First-principles data

| Formula | Space group | Theory | Calculated band gap [eV] |
|---|---|---|---|
| MgCd2O3 | Cmc21 | DFT-HSE06 | 2.26 |